At the HSEsol level, PbTi3O7 (space group P2_1/m) (-2% uniaxial strain along [100]) shows a calculated E_g^dir of 3.584 eV. According to evGW0@r2SCAN, In3Ga4P6As (space group R3m) has a calculated E_g^dir of 1.672 eV. At the DFT-HSE06 level, orthorhombic zinc germanium nitride (+1% uniaxial strain along [001]) shows a calculated E_g^dir of 3.171 eV. Experiment gives ZnGeN2 (Pna21) a band gap of 3.4 eV (vapor-liquid-solid grown, photoluminescence). According to DFT-PBEsol, Pb4CdSe2Te3 (space group R3m) (on the lattice of Hg4CdSe2Te3) has a calculated E_g^dir of 0.467 eV.